Calculated properties

r2SCAN gives tantalum substituting for hafnium paired with gallium substituting for hafnium in ordered Hf0.5Zr0.5O2 (Pc, monoclinic) (-2 charge state, polar o-phase, Hf and Zr ordered on alternate (001) planes) a Bader charge of O (one atom 1.3 Å from the defect's centre) of -1.28 e, a Bader charge of O (one atom 1.6 Å from the defect's centre) of -1.26 e, a Bader charge of O (one atom 2.3 Å from the defect's centre) of -1.31 e, a Bader charge of O (one atom 2.7 Å from the defect's centre) of -1.32 e, a Bader charge of Zr (one atom 2.8 Å from the defect's centre) of 2.64 e and a Bader charge of O (mean over 2 atoms 2.9 Å from the defect's centre) of -1.32 e.